Crystal & Space group & Case & Method & Remark & Result \\
\hline
reaction Al(CH3CH(CH2)CH3)2(CH3)* → Al(CH3CH(CH2)CH3)(CH3)* + CH3CH(CH2)CH3* on Al-terminated Al3Ti(110) & - & - & r2SCAN+rVV10//rev-vdW-DF2 & this method puts whole depositions too far uphill & reaction energy E_rxn, non-interacting separate adsorbates -0.28 eV \\
surface reaction Ti(NH2)F3_ads → Ti(NH)F3_ads + H_ads on TiN(100), N/Ti termination & - & - & rev-vdW-DF2 & this method missed its lab check & Ea from the adsorbed reactant 1.38 eV \\
amorphous Ga-Zn-O with Ga:Zn = 1:2 & - & Zn atom (bonded to 4 O; 2.59 Å from the defect) at an O vacancy (charge 0; the missing O was bonded to 2 Ga and 2 Zn; nearest metals Ga at 1.6 Å, Ga at 1.7 Å, Zn at 2.6 Å, Zn at 2.8 Å and Zn at 3.3 Å) & LAK on r2SCAN geometries & such values missed their lab check; a learned potential made the glass; includes a lasting rearrangement of the glass & QCC C_Q for Zn-67 28.1 MHz \\
ruthenium monosilicide (RuSi) & #221 & chemical (antisite) disorder, long-range atomic order 0.75, ordered limit 1, random limit 0 & r2SCAN on PBEsol geometries & the lattice partly rebuilt itself on relaxing; a cell changed shape, which a film might not allow; not fully relaxed & approximate relative contribution of silicon to the PDOS at EF 10 %; approximate relative contribution of ruthenium to the PDOS at EF 90 % \\
beta-silicon nitride & #176 & C–C defect pair (CN–CSi), charge 0, spin 1/2, on the N site with 3 Si at a mean 1.73 Å, about Cs symmetry, nucleus: N with 3 Si at 1.73 to 1.74 Å, 2.93 Å from the atom with the most spin, mean of 2 alike & r2SCAN on HSE06 geometries & - & ¹⁴N nuclear quadrupole coupling constant -2.23 MHz; Voronoi atomic spin population ρ 0.011 electrons \\
interstitial Ga impurity in carbon-doped silicon oxide (SiCOH) with 2 CH3 per 3 Si & - & total charge +1, EF halfway between the band edges, sample mean over cells with the metal at each cell's lowest-energy site & r2SCAN meta-GGA & not checked against measurements; the glass is a bond-switching model & solution energy referenced to bulk Ga 1.40 eV; insertion energy relative to an isolated Ga atom -1.44 eV \\
solid Hf2(dmap)2(OiPr)6 & - & ordered model of a disordered molecular solid, space group P-1, 2 formula units in the primitive cell, assumed isostructural with the zirconium analog & rev-vdW-DF2 & - & volumetric mass density 1.666 g/cm3 \\
3C-SiC & F-43m & Se on C's site, charge +2, no free-carrier scattering & r2SCAN + T-matrix and Boltzmann transport & this method missed its lab check on dopants that give free carriers; the defect's scattering is probably a little low; may not be converged in the phonon mesh & defect concentration for a 10% reduction in lattice thermal conductivity at 300 K 2.6e+18 cm^-3; defect concentration for a 50% reduction in lattice thermal conductivity at 300 K 6.2e+19 cm^-3 \\
one added water molecule (whole or as two hydroxyls) in amorphous InGaZnO4 (cooled at 3 K/ps) & - & at a site beside a void where it rests at charge 0 as a whole molecule, with O bonded to Zn at 2.08 Å, Fermi level at the conduction band minimum, against water vapour & HISS & a learned potential made the glass; not checked against measurements, and a related check on crystals missed; without dispersion; one site in one model & E_form, charge state 0 -0.18 eV \\
the gas-phase reaction ZnMe(NHMe) → ZnMe + NHMe & - & - & a collision-limit estimate on CCSD(T)//PBE0-D3(BJ) & not checked against measurements & log10 of the upper limit to the high-pressure-limit rate constant (s⁻¹) at 200 °C -19.1; log10 of the upper limit to the high-pressure-limit rate constant (s⁻¹) at 300 °C -12.7; log10 of the upper limit to the high-pressure-limit rate constant (s⁻¹) at 400 °C -8.2 \\
the reaction SiHN(CH3)2* → SiN(CH3)2* + H* on Si-terminated HfSi(210) (axes b < c < a) & - & - & optB88-vdW//rev-vdW-DF2 & not checked against measurements & reaction energy E_rxn, non-interacting separate adsorbates 0.26 eV \\
wurtzite GaN co-doped with Ca (16.7% of cation sites) and Ta (8.33% of cation sites) & - & 0 GPa, Ga36Ca8Ta4N48 quasirandom supercell, single configuration & r2SCAN+rVV10 & - & average QTAIM atomic charge of Ga 1.64 e; average QTAIM atomic charge of Ca 1.45 e; average QTAIM atomic charge of Ta 2.47 e; average QTAIM atomic charge of N -1.68 e \\
P21/c phase of Hf0.5Zr0.5O2 & - & on a (101) polar-phase template at -3% epitaxial strain, in its own energetically favored orientation, one Hf16Zr16O64 quasirandom configuration & DFT-LDA & not checked against measurements; the monoclinic phase is strongly distorted & average low-frequency dielectric constant at constant strain 22.4; static permittivity normal to the film (at fixed strain, with its long axis at about 45° to the film's normal, its twofold axis in the film's plane and the normal within its acute angle) 20.4; ⟨ε∞⟩ 5.14; ε_min^S (static, smallest principal value) 16.8; intermediate principal clamped static permittivity ε^S 20.2; highest principal static relative permittivity at constant strain 30.3 \\
polar orthorhombic (Pca21) HfO2 with Ti on 6.25% of the cation sites & - & (111) film at -1% biaxial strain, one quasi-random Hf30Ti2O64 cell, uniform polarization reversal through the tetragonal structure & HSE06 on r2SCAN+rVV10 geometries & not checked against measurements; the tetragonal structure is distorted & polarisation switching barrier 61.1 meV per formula unit \\
2×1-reconstructed (100) face of silicon with each row consisting of identically oriented OH–Si–Si–H dimers & - & band of the umbrella of CH3 bonded to N (3 modes per cell) at the reacting site after the step O-H* + Hf(NEtMe)4 → O-Hf(NEtMe)3* + HNEtMe, in-plane cell area of 1.2 nm² & rev-vdW-DF2 & not checked against measurements; the product may have lower forms & infrared band strength per cell for out-of-plane polarisation 0.8 km/mol \\
AlH2(N,N'-dimethylacetamidinate) adsorbed on Ru(0001) & - & Me-amd: N,N'-dimethylacetamidinate & r2SCAN+rVV10//rev-vdW-DF2 & the same calculation in rev-vdW-DF2 missed its lab check on binding energies; some starts fell apart, so it may be short-lived & free energy of adsorption with harmonic vibrational contributions at 200 °C and 10 Pa -2.75 eV; free energy of adsorption with harmonic vibrational contributions at 300 °C and 10 Pa -2.48 eV; free energy of adsorption with harmonic vibrational contributions at 400 °C and 10 Pa -2.22 eV \\
the intrinsic stacking fault on (111) in a random diamond-cubic Ge0.75Sn0.25 alloy & - & without segregation & PBEsol on r2SCAN geometries & the same calculation in r2SCAN missed its lab check & stacking fault energy 61.4 mJ/m² \\
gas-phase dissociation HfCl(NMe2)⁻ → HfCl⁻ + NMe2 & - & - & ωB97M-V//ωB97X-D3(BJ) & not checked against measurements & E_diss at 0 K 4.26 eV \\
(0001) plane of graphite & - & one impact of a neutral 5 eV Ar atom, incidence angle 60° from the surface normal, impact parameters 1.80 and 0.95 Å to two top-layer C atoms, slab at 0 K, depth measured from the topmost host atom, positive inward & r2SCAN molecular dynamics & the total energy wasn't well conserved; one trajectory, not a mean & E_kin of the projectile at 1.3 fs 5.03 eV; E_kin of the projectile at 15.6 fs 5.00 eV; E_kin of the projectile at 28.6 fs 4.84 eV; E_kin of the projectile at 41.6 fs 4.42 eV; E_kin of the projectile at 54.6 fs 3.93 eV; E_kin of the projectile at 57.2 fs 3.86 eV \\
a-InGaZnO (In:Ga:Zn = 2:1:2) & - & In atom (bonded to 5 O and 1 H; to 6 O without the defect; 2.05 Å from the defect) at an O vacancy holding two H (charge 0; as two H on metals; the missing O was bonded to 2 In and 2 Zn; nearest metals In at 2.2 Å, In at 2.2 Å, Zn at 2.6 Å, Zn at 3.1 Å and In at 3.7 Å) & HSE06 on r2SCAN geometries & such values missed their lab check, which had only other elements; a learned potential made the glass & QCC C_Q for In-115 155 MHz \\
amorphous In-Ga-Zn oxide (In:Ga:Zn = 1:1:2) & - & O atom (neighbours Ga at 1.88 Å (which has 4 O), Zn at 1.96 Å (4 O), In at 2.16 Å (4 O), Zn at 2.28 Å (4 O); 2.61 Å from the defect) at an O vacancy holding one H (charge +1; as H on metal; the missing O was bonded to 1 In, 1 Ga and 1 Zn; nearest metals Ga at 1.6 Å, In at 2.1 Å, Zn at 2.4 Å, Zn at 3.2 Å and Zn at 3.3 Å) & LAK on r2SCAN geometries & such values missed their lab check; a learned potential made the glass & ¹⁷O quadrupolar coupling constant C_Q -2.87 MHz; EFG asymmetry parameter η 0.71 \\
Si-H bond cleavage in SiH(GeH3)F-H (SiGe cluster model) by aqueous HF2⁻ & - & explicit solvation by 3 further H2O, 1 mol dm⁻³ etchant, by an associative mechanism & LC-ωPBE-D3(BJ)/SMD//B3LYP-D4 & this method missed its lab check; in ωB97M-V/SMD it lies below a neighboring minimum, so is no barrier from that side & free energy of TS1 (Si–F formation with H transfer) relative to the isolated reactants at 25 °C 25.9 kJ mol⁻¹ \\
an isolated pair of neutral Na and Xe atoms & - & lowest electronic state found, classical scattering by the repulsive part of the potential, by centre-of-mass energy & scalar-relativistic MP2 & not checked against measurements & momentum-transport cross section for collisions at 100 eV 3.91 Å²; momentum-transport cross section for collisions at 300 eV 2.27 Å²; momentum-transport cross section for collisions at 1000 eV 1.13 Å² \\
reaction of NH3 with the Si native oxide cluster model Si(OSiH3)3-H in water, breaking the Si–H bond & - & explicit solvation by 3 further H2O, 1 mol dm⁻³ etchant, by an associative mechanism & PBE0-D3(BJ)/SMD//B3LYP-D4 & this method missed its lab check; the change with temperature is unreliable & per-bond log10 TST rate (rate in s⁻¹) for 1 M etchant at T = 80 °C -8.1 \\